Calculated properties

CrVO4-type InPO4 (space group Cmcm), (111) surface, ending in half a plane of In over O by r²SCAN -> occupied surface-state energy relative to the VBM 1.43 eV, azimuthally averaged tensile surface stress -0.7 N/m
βII-dilithium manganese silicate (120) surface, Li-terminated, with MnO, O and LiO beneath by r²SCAN+U -> occupied surface-state energy relative to the VBM 0.15 eV, unoccupied surface-state position below the conduction band edge 0.56 eV, azimuthally averaged tensile surface stress -0.1 N/m
double perovskite Ca<sub>2</sub>CrTaO<sub>6</sub> (10-1) surface, terminated by 2 O, with O beneath by r²SCAN+U -> occupied surface-state energy relative to the VBM 0.44 eV, unoccupied surface-state position below the conduction band edge 0.49 eV, azimuthally averaged tensile surface stress 2.0 N/m
monoclinic Gd<sub>2</sub>MoO<sub>6</sub> (010) surface (space group C2/c), terminated by 2 O, with 2 O, 2 O and 3 Gd beneath by r²SCAN -> occupied surface-state energy relative to the VBM 0.48 eV, azimuthally averaged tensile surface stress 0.9 N/m
alpha-magnesium pyrovanadate (010) surface (space group P2<sub>1</sub>/c), terminated by O (out of MgO<sub>5</sub>), with V, O, MgO<sub>4</sub> (out of MgO<sub>5</sub>) and Mg beneath by r²SCAN -> occupied surface-state energy relative to the VBM 0.15 eV, azimuthally averaged tensile surface stress 0.7 N/m
Cd(H2PO3)2·H2O (space group P-1), (20-1) surface, ending in O (out of HO) over H (out of HO) and CdH2PO3 by r²SCAN+rVV10 -> occupied surface-state energy relative to the VBM 0.31 eV, unoccupied surface-state position below the conduction band edge 0.65 eV, azimuthally averaged tensile surface stress 0.2 N/m
rhombohedral ZnCoF<sub>6</sub> (01-12) surface (space group R-3), F-terminated, with 2 F beneath by r²SCAN+U -> occupied surface-state energy relative to the VBM 0.24 eV, azimuthally averaged tensile surface stress 0.7 N/m
monoclinic CaTi<sub>2</sub>F<sub>10</sub> (10-2) surface (space group C2), F-terminated, with F and CaTi<sub>2</sub>F<sub>6</sub> beneath by r²SCAN -> occupied surface-state energy relative to the VBM 0.40 eV, unoccupied surface-state position below the conduction band edge 0.34 eV, azimuthally averaged tensile surface stress -0.2 N/m
monoclinic cadmium formate dihydrate (010) surface (space group P2<sub>1</sub>/c), HO-terminated, with O beneath by r²SCAN+rVV10 -> occupied surface-state energy relative to the VBM 0.45 eV, azimuthally averaged tensile surface stress 0.5 N/m
rhombohedral K<sub>3</sub>MnCrO<sub>8</sub> (11-20) surface (space group R3m), terminated by 2 O, with K<sub>3</sub>MnCrO<sub>4</sub> beneath by r²SCAN -> occupied surface-state energy relative to the VBM 0.37 eV, azimuthally averaged tensile surface stress -0.1 N/m
monoclinic antimony orthophosphate (101) surface (space group P2<sub>1</sub>/m), O-terminated, with O and P beneath by r²SCAN+rVV10 -> occupied surface-state energy relative to the VBM 0.65 eV, unoccupied surface-state position below the conduction band edge 0.89 eV, azimuthally averaged tensile surface stress -0.4 N/m
LiScSi<sub>2</sub>O<sub>6</sub> clinopyroxene (100) surface (space group C2/c), terminated by a half-occupied layer of O, with O, Si, a half-occupied layer of O and LiSc beneath by r²SCAN -> occupied surface-state energy relative to the VBM 0.27 eV, unoccupied surface-state position below the conduction band edge 0.21 eV, azimuthally averaged tensile surface stress -0.6 N/m
monoclinic SrCaYRuO<sub>6</sub> (010) surface (space group Pc), O-terminated, with O and Sr beneath by r²SCAN -> occupied surface-state energy relative to the VBM 0.21 eV, azimuthally averaged tensile surface stress 0.5 N/m
orthorhombic YCuO<sub>3</sub> (110) surface (space group Pnma), terminated by a half-occupied layer of O, with a half-occupied layer of O and Y beneath by r²SCAN -> occupied surface-state energy relative to the VBM 0.29 eV, azimuthally averaged tensile surface stress 0.1 N/m
monoclinic KMo<sub>2</sub>O<sub>2</sub>Cl<sub>7</sub> (001) surface (space group C2/c), Cl-terminated, with Cl beneath by r²SCAN+U+rVV10 -> occupied surface-state energy relative to the VBM 0.27 eV, azimuthally averaged tensile surface stress 0.1 N/m
monoclinic monocalcium dialuminate (100) surface (space group C2/c), terminated by a half-occupied layer of CaO, with AlO<sub>2</sub> beneath by r²SCAN -> occupied surface-state energy relative to the VBM 0.72 eV, unoccupied surface-state position below the conduction band edge 0.29 eV, azimuthally averaged tensile surface stress -0.7 N/m
10H-zinc monosulfide (10-10) surface, Zn<sub>3</sub>S<sub>3</sub>-terminated, with Zn<sub>4</sub>S<sub>4</sub> beneath by r²SCAN -> occupied surface-state energy relative to the VBM 1.77 eV, azimuthally averaged tensile surface stress -0.1 N/m
rossite CaV<sub>2</sub>O<sub>6</sub>·4H<sub>2</sub>O (011) surface, H-terminated, with H (out of OH), OH<sub>2</sub> (out of O<sub>2</sub>H<sub>2</sub>), O (out of O<sub>2</sub>H<sub>2</sub>), H, O (out of OH), OH and Ca beneath by r²SCAN -> occupied surface-state energy relative to the VBM 0.23 eV, azimuthally averaged tensile surface stress 0.3 N/m
ordered inverse spinel magnesium indate (210) surface (space group P4<sub>1</sub>22), terminated by a half-occupied layer of Mg<sub>2</sub>O<sub>4</sub>, with MgIn<sub>3</sub>O<sub>4</sub> beneath by r²SCAN -> occupied surface-state energy relative to the VBM 0.63 eV, azimuthally averaged tensile surface stress 0.8 N/m
TmTaO4 (space group P2/c), (001) surface, ending in half a plane of O over O by r²SCAN (remark: 4f levels left out) -> occupied surface-state energy relative to the VBM 0.42 eV, azimuthally averaged tensile surface stress 3.4 N/m
LaF3 (space group P-3c1), (0001) surface, ending in 3 F over F by r²SCAN -> occupied surface-state energy relative to the VBM 0.21 eV, azimuthally averaged tensile surface stress 1.5 N/m
orthorhombic YRhO<sub>3</sub> (100) surface (space group Pnma), terminated by 2 O, with Y beneath by r²SCAN -> occupied surface-state energy relative to the VBM 0.13 eV, unoccupied surface-state position below the conduction band edge 0.54 eV, azimuthally averaged tensile surface stress 0.7 N/m
trigonal Ca<sub>10</sub>(PO<sub>4</sub>)<sub>6</sub>Se (01-11) surface (space group P-3), terminated by a half-occupied layer of O, with a half-occupied layer of Ca, a half-occupied layer of O and O beneath by r²SCAN -> occupied surface-state energy relative to the VBM 0.28 eV, unoccupied surface-state position below the conduction band edge 0.74 eV, azimuthally averaged tensile surface stress -0.3 N/m
monoclinic MgGe(PO<sub>4</sub>)<sub>2</sub> (11-2) surface (space group C2/m), terminated by 2 O, with PO<sub>2</sub> beneath by r²SCAN -> occupied surface-state energy relative to the VBM 0.81 eV, unoccupied surface-state position below the conduction band edge 0.15 eV, azimuthally averaged tensile surface stress -0.6 N/m